Simulation summary

Neutral Al_{Hf} (6-fold site) in Hf3AlN2 (P63/mmc) (48-atom supercell, referenced to the pure elements) was studied in HSE (remark: doubtful: it includes the strain energy of another functional's geometry), where its E_form equals 2.59 eV.

Within GGA-PBEsol, the (1 1 0) facet of ZrO2 (C2/m) (9.0 Å thick layer) is found to have an electron affinity of 2.95 eV. As measured, ZrO2 (phase not stated) has an electron affinity of 2.07 eV.

Cr2ZnC (R-3m) was studied in MACE-MPA-0 (machine-learned potential), where its bulk modulus equals 134 GPa.

Pt_{Cu} in Pd5CuIn2 (Pbam) (1 out of 4) was studied in r²SCAN, where its length of lattice vector a equals 5.579 Å, its unit-cell parameter b equals 11.11 Å, its lattice parameter c equals 4.066 Å, its average distance from the impurity site to the 12 nearest atoms equals 2.827 Å and its relative change in volume per atom equals 0.690 %.

Within r²SCAN, neutral Y_{In} in YNi2In (P63/mmc) (32-atom supercell, referenced to the pure elements) is found to have an E_form of 0.56 eV.

Within GGA-PBEsol, the (1 0 0) facet of SrLaNiO4 (I4mm) (3.8 Å thick layer) is found to have a surface energy σ of 0.99 J m⁻².

Mn5Ir (P-62m) was studied in MACE-MPA-0 (machine-learned potential), where its lowest q = 0 optical phonon frequency ν_opt (minus sign if imaginary) equals 99.49 1/cm.

Within v2-sregTM, TiNb3 (Fm-3m) is found to have a density of states within about 0.4 eV of the Fermi energy of 1.655 states/eV per atom.

Cl_{O} in Sc2AsO (R-3m) (dopant: Cl, 14.3%) was studied in r²SCAN-L, where its density of states within about 0.4 eV of the Fermi energy equals 0.381 states/eV per atom.

Hf2Zr2SO5 (P1) was studied in MACE-MPA-0 (machine-learned potential), where its volume equals 14.4 Å³ per atom.

The (1 0 0) facet of V7Co (I4/mmm) (8.2 Å thick layer) was studied in r²SCAN, where its density of states within about 0.2 eV of the Fermi energy equals 1.076 states/eV per atom.

Within GGA-PBEsol, the (1 0 0) facet of HfTi4C5 (C2/m) (8.9 Å thick layer) is found to have a surface energy σ of 4.19 J m⁻².